DFT results

Ba2InO6Os [Fm-3m], La_Ba, sublattice concentration 1/8 by MACE-MPA-0 (machine-learned potential) (remark: not the ground state) -> energy of substitution -1.42 eV
rock-salt zirconium nitride, Re_Zr, sublattice concentration 1/16 by MACE-MPA-0 (machine-learned potential) -> energy of substitution 4.18 eV
FeNZr3 [Cmcm], Co_Fe, sublattice concentration 1/6 by HSE06 hybrid DFT (remark: doubtful: it includes the strain energy of another functional's geometry) -> energy of substitution -4.01 eV
C2GeHf4Zn [P-6m2], Ta_Hf (site 2 of 2), sublattice concentration 1/16 by MS1 (remark: doubtful: it includes the strain energy of another functional's geometry) -> energy of substitution 0.31 eV
Ga5Rh3 [P-1], Hg_Ga (site 2 of 5), sublattice concentration 1/20 by DFT (PBEsol) -> energy of substitution 1.58 eV
Ca4MgAg [P4/mmm], Au substituting for Ag, 1 in 4 by DFT-LDA (remark: doubtful: it includes the strain energy of another functional's geometry) -> energy of substitution -1.09 eV
Cu2HgIn2S5 [P1], Zn_In (site 1 of 2), sublattice concentration 1/8 by r2SCAN+D3(BJ)-ATM -> energy of substitution 0.05 eV
RhCo3Al4 [P4/mmm], Ru substituting for Rh, 1 in 4 by DFT-LDA (remark: doubtful: it includes the strain energy of another functional's geometry) -> energy of substitution 0.77 eV
CdAlSbSe [R3m], Bi substituting for Sb, 1 in 16 by DFT-LDA (remark: doubtful: it includes the strain energy of another functional's geometry) -> energy of substitution 0.50 eV
BaAu2SiSe4 [I222], Ga substituting for Si, 1 in 4 by DFT-LDA (remark: doubtful: it includes the strain energy of another functional's geometry) -> energy of substitution -0.59 eV
ordered GaTe0.25Se0.75 [Pmn21], Br_Te, sublattice concentration 1/4 by HSE06+D3(BJ) (remark: doubtful: it includes the strain energy of another functional's geometry) -> energy of substitution 0.54 eV
Ga2SrYZn2 [C2/m], La_Sr, sublattice concentration 1/4 by r2SCAN+SOC -> energy of substitution -0.27 eV